Simulation summary

PBE run on ordered SrSe₀.₅S₀.₅ (space group P4/nmm), Sb(Se) center (site 2 of 2), 12.5% Sb doping (remark: doubtful: the moment doesn't fit the electron count, so bands are partly filled on this k-mesh) finished: net magnetic moment of the simulation cell (spin only) = 0.553 Bohr magnetons, maximum site-projected spin moment = 0.151 Bohr magnetons
PBEsol run on In5Sc3N8 (space group Cmm2), Zn substituting for In (site 3 of 4), 10% Zn (remark: doubtful) finished: net magnetic moment of the simulation cell (spin only) = 0.331 Bohr magnetons, maximum site-projected spin moment = 0.071 Bohr magnetons